Mg2CdZnSe4 (space group I-42m) was studied in DFT-LDA, where its atomic volume equals 25.3 Å³ per atom.
Within rev-vdW-DF2, PbAs (space group No. 12) (uniaxial [001] strain of -1.5%) is found to have an atomic volume of 30.3 Å³ per atom.
CsGaCdCl₆ (space group No. 149) was studied in PBEsol+D3(BJ), where its atomic volume equals 30.0 Å³ per atom.
Ta₃W₂Mo₃ (space group No. 47) was studied in rev-vdW-DF2, where its atomic volume equals 16.4 Å³ per atom.